amorphous InGaZnO4, Zn atom (bonded to 4 O; 3.88 Å from the defect) at interstitial H (charge +1; as a hydroxyl; nearest metals Ga at 2.4 Å, Ga at 2.5 Å, Zn at 2.7 Å, Ga at 3.0 Å and Ga at 3.1 Å) by LAK on r2SCAN geometries (remark: such values missed their lab check; a learned potential made the glass; the sign means little, as η is near 1) -> ⁶⁷Zn NMR quadrupolar coupling parameter C_Q 21.0 MHz
a-SiO₂ with an OH site density of 4.1 sites/nm², reaction O-H* + InCp → O-In* + CpH (InCp = (cyclopentadienyl)indium), lateral cell area: 1.45 nm² by rev-vdW-DF2//r2SCAN+rVV10 (remark: not checked against measurements; one patch of a glass that a learned potential made; the slab has a lower form) -> energy change of reaction from isolated reactants to adsorbed products -0.55 eV, E(separated products) − E(separated reactants) -0.01 eV, energy of desorption of the volatile product 0.55 eV
monoclinic hafnium(IV) oxide (P2₁/c), Au interstitial defect (Auᵢ), overall spin moment 0 μB when the defect charge is +1, 1 μB when it is 0 by DD-r2SCAN (remark: one charge is never the lowest (negative U)) -> trap level E_t − E_v (+/0) 4.54 eV, trap depth E_c − E_t (+/0) 2.04 eV
the reaction CH3C(CH2)(O)C(CH2)CH2* + O* → CH3C(CH2)(O)C(CH)CH2* + OH* on Ru(10-11) by harmonic transition-state theory on optB88-vdW//rev-vdW-DF2 (remark: the same calculation in rev-vdW-DF2 missed its lab check on barriers) -> log10 k_fwd (s⁻¹ per site, unit coverages) at 200 °C -3.0, log10 k_fwd (s⁻¹ per site, unit coverages) at 300 °C -0.1, log10 k_fwd (s⁻¹ per site, unit coverages) at 400 °C 1.9, 300 °C reverse rate constant per site at unit coverages, log10(k/s⁻¹) 2.5
elemental silicon-I, Os interstitial defect (Osᵢ), most stable geometry for each charge state by DD-r2SCAN -> isotropic elastic dipole in charge state 0 (positive for lattice expansion) 0.7 eV